- P-3m1 Sm2O2Se(01-11) on P-43m Cu3VSe4(100): r²SCAN+rVV10 with HSE06 band edges (remark: 4f levels left out) valence offset (film less substrate) -0.13 eV, conduction offset (film less substrate) 1.15 eV
- Pm-3m NbO(110) on I41/amd ZrSiO4(100): r²SCAN+rVV10 (remark: this method failed a lab check: work of separation) work of separation 1.27 J/m²
- Cd0.75Mg0.25Te/Cd0.25Mg0.75Te interface on a (001) Hg0.3125Cd0.6875Te substrate: HSE06 + SOC electron barrier from the first layer into the second 0.461 eV, hole barrier from the first layer into the second 0.325 eV, theoretical first layer's gap 1.641 eV, theoretical second layer's gap 2.426 eV
- cubic AlP(110) with a hexagonal AuSn(0001) overlayer: r²SCAN+rVV10 with HSE06 band edges (remark: this method failed a lab check: a barrier's change between two metals on one substrate) electron barrier 0.94 eV, hole barrier 1.32 eV